DFT results

r²SCAN gives an In atom (bonded to 5 O; 2.55 Å from the defect) at interstitial H (charge -1; as a hydroxyl; nearest metals In at 2.6 Å, Zn at 2.6 Å, In at 2.6 Å, In at 2.9 Å and Zn at 2.9 Å) in amorphous InZnO_x (In/Zn = 1/1) (remark: such values missed their lab check, which had only other elements; a learned potential made the glass; metals trap two of the electrons, and in HSE06 such forms are almost never as stable as charge +1; includes a lasting rearrangement of the glass) a nuclear quadrupole interaction constant C_Q(¹¹⁵In) of 276 MHz and an electric-field-gradient (EFG) asymmetry η of 0.55.

HISS predicts that an O vacancy near the interface of orthorhombic HfO2(100) on amorphous SiO2 (a-SiO2 side, 4.4 Å from interface 1, site with 2 Si nearest neighbors) (remark: one site in one model; a metastable level in HSE06; the same calculation in HSE06 missed its lab check) has an ε(+1/0) − E_VBM (orthorhombic HfO2) of 4.99 eV.

ωB97M-V/C-PCM//B3LYP-D4 predicts that Si-O bond cleavage in SiF3-OSiH3 by H2O(aq) aided by AcOH, with SiF3-OSiH3 as a model cluster for SiO2 (extra explicit waters: 3, etchant: 1 M, mechanism: associative) (remark: this method missed its lab check) has a ΔG(separated reactants → reactant complex) at 25 °C of 28.1 kJ mol⁻¹, a G(first intermediate, adduct) − G(separated reactants) at 25 °C of 21.1 kJ mol⁻¹, a free energy of the second transition state (formation of the Si–O bond) relative to the isolated reactants at 25 °C of 38.2 kJ mol⁻¹, a Gibbs energy ΔG of the 2nd intermediate (addition complex) relative to the infinitely separated reactants at 25 °C of 14.5 kJ mol⁻¹, a TS3 Gibbs energy vs. free reactants (2 H transfers, 25 °C) of 30.8 kJ mol⁻¹ and a Gibbs free energy of the third intermediate (adduct) relative to the separated reactants at 25 °C of 27.3 kJ mol⁻¹.

RPBE//rev-vdW-DF2 predicts that the reaction Ir(C2H4)2(acac)* + H* → Ir(C2H4)2* + Hacac* on Ir(211) (Hacac: acetylacetone (enol), acac: acetylacetonate) (remark: this method puts whole depositions too far uphill) has a reaction energy with each species adsorbed separately of -1.84 eV.